First-principles data

r2SCAN+rVV10 run on bare W(110), reaction HBpin → C6H12BO2* + H* (by C-H scission; HBpin = pinacolborane), 1.13 nm² cell finished: Bader partial charge on the reacting W atom in the transition-state structure = 0.25 e, Bader partial charge on the reacting C atom in the transition-state structure = -0.24 e, Bader partial charge on the reacting H atom in the transition-state structure = -0.11 e